Computed values

When the reaction O-H* + BCl3 + NMe3 → O-BCl2* + NMe3·HCl (first ligand exchange) on (101) surface of α-cristobalite SiO2 with 4.9 Q³ silanols per nm² (simulation cell of area 1.63 nm²) is calculated with HSE06-D3(BJ)//r²SCAN+rVV10 (remark: not checked against measurements), the pre-reaction co-adsorption energy of both molecules, negative if bound is -2.14 eV and the reaction energy ΔE at the best site sampled, with reactants and products at infinite separation is -1.42 eV.